Computed values

harmonic transition-state theory on optB88-vdW//rev-vdW-DF2 run on reaction Ru(PhEt)(chd)* → Ru(PhEt)* + chd* on Ru(10-15) precovered with 1.2 PhEt per nm², 1.69 nm² cell, PhEt: ethylbenzene, chd: 1,3-cyclohexadiene (remark: the same calculation in rev-vdW-DF2 missed its lab check on clean surfaces' barriers; close to its periodic image, so may depend on the cell's size; may be too fast, as any rise to the separated fragments isn't counted) finished: log10 γ (reaction probability per gas-phase collision with the surface, no blocking by the layer, 300 °C) = 0.0